{"compound": "C6H6AsBrO3", "space_group": "P21/c", "method": "r2SCAN+rVV10", "E_f [eV atom⁻¹]": -0.36}
{"compound": "Fe8N", "space_group": "I4/mmm", "measured": "Fe8N (phase not stated): formation enthalpy = -11.286 kJ/mol, or -0.012997 eV/atom (298 K)", "method": "DFT (r2SCAN)", "E_f [eV atom⁻¹]": -0.06}
{"compound": "orthorhombic rubidium thallium fluoride (RbTlF4)", "space_group": "Pbcm, #57", "method": "DFT (r2SCAN)", "E_f [eV atom⁻¹]": -2.40}
{"compound": "monoclinic lithium manganese oxide (Li6Mn5O10)", "space_group": "Cm, #8", "method": "r2SCAN+U", "E_f [eV atom⁻¹]": -2.08}
{"compound": "cubic Rh-Zr-Al compound Rh2ZrAl", "space_group": "Fm-3m, #225", "method": "DFT (r2SCAN)", "E_f [eV atom⁻¹]": -1.02}
{"compound": "RbPuTeCl2", "space_group": "Cmcm", "method": "r2SCAN+rVV10", "E_f [eV atom⁻¹]": -2.03}
{"compound": "monoclinic Hf-Ni-Zn compound HfNiZn11", "space_group": "C2/m, #12", "method": "DFT (r2SCAN)", "E_f [eV atom⁻¹]": -0.16}
{"compound": "rhombohedral francium yttrium telluride (FrYTe2)", "space_group": "R-3m, #166", "method": "r2SCAN+rVV10", "E_f [eV atom⁻¹]": -1.63}